Computed values

Ag3VO4 [C2/c] by DFT (PBE) → ΔE_f -1.12 eV/atom